First-principles data

GaB₅P₆ [No. 156] by PBEsol => c33 404.7 GPa, c44 100.3 GPa, Poisson's ratio (Hill) 0.187, empirical-model Hv 16.97 GPa
TaCs₂Cl₆ [No. 164] by PBEsol => c33 20.46 GPa, c44 4.36 GPa, Poisson's ratio (Hill) 0.281, isotropic aggregate V_P 2.363 km s⁻¹, transverse wave speed c_T in a polycrystalline solid 1.305 km s⁻¹, Debye temperature (elastic) 140.8 K